DFT results

* GaAl2As3 in P3m1, +3.6% biaxial strain in the (0001) plane: r2SCAN meta-GGA electron effective mass 0.12 electron masses